Ni₃O₆Pt (R3, no. 146), +2% biaxial strain in the (0001) plane / MACE-MPA-0 (machine-learned potential) / strain energy per atom 5.859 meV/atom / average of the two in-plane principal stresses (tension taken as positive) 4.560 GPa